An O atom (bonded to 4 In; to 3 In without the defect; 3.53 Å from the defect) at interstitial H (charge -1; as a hydroxyl; nearest metals In at 2.8 Å, In at 2.8 Å, In at 2.9 Å, In at 3.0 Å and In at 3.1 Å) in amorphous In-Ga-Zn-O (In:Ga:Zn = 2:1:1) was studied in DFT (r2SCAN) (remark: not checked against measurements; a learned potential made the glass; it may ionize in a larger cell; metals trap two of the electrons, and in HSE06 such forms are almost never as stable as charge +1; includes a lasting rearrangement of the glass; without the cell's charged background, about 0.2 eV higher per unit of positive charge; with the core hole its sign may differ), where its O 1s XPS binding energy shift (initial-state approximation) referenced to the mean of all O sites in the defect-free film equals -0.16 eV and its initial-state O 1s core-level binding energy shift relative to the same atom in the defect-free structure equals 0.34 eV.
the gas-phase dissociation ZnH(OSiMe3) → ZnH + OSiMe3 was studied in ωB97M-V//ωB97X-D3(BJ) (remark: not checked against measurements), where its bond cleavage energy at 0 K equals 4.57 eV.
a perfect crystal of fcc Rh (pulled normal to (111) at 0 K with the lateral lattice held and no shear, in its smallest cell, which allows no slip) was studied in DFT (r2SCAN) (remark: not checked against measurements; a magnetic state lies lower at the highest stress), where its highest normal stress reached in ideal tensile deformation equals 41.0 GPa.
Within r²SCAN+rVV10 with PBEsol's Born charges and ε∞, TiO₂:Al,Cl (rutile, 1 Al_Ti + 1 Cl_O in 16 f.u.) (lowest arrangement found, stress-free, space group Cm, the ideal rutile cell's axes a ≤ b, single domain at 0 K and fixed strain) (remark: this method missed its lab check; the rutile cell can't hold a distortion that may lower it; the cell is polar, so this may be a frozen ferroelectric's response; undoped rutile TiO2 comes out much too soft) is found to have a c-axis large-signal dielectric constant κ for a ±1 MV/cm field swing of 247, an induced polarization at 1 MV/cm in the stiffer direction along the c axis of 21.59 μC/cm², a stored energy density U for a 1 MV/cm field in the less polarizable sense of the c axis of 8.91 J/cm³, a P_ind (1 MV/cm, c axis, softer polarity) of 21.98 μC/cm² and a Wst at 1 MV/cm (field along the softer of ±c) of 9.01 J/cm³.